[MACE-MPA-0 (machine-learned potential)] BaCa2Zn3O3S3 (R3, No. 146): vt (polycrystal) = 2.679 km/s, elastic-constant Debye temperature TD = 333.5 K
[HSEsol] rhenium nickel boride (ReNiB2) (Amm2, No. 38): vt (polycrystal) = 3.453 km/s, elastic-constant Debye temperature TD = 556.7 K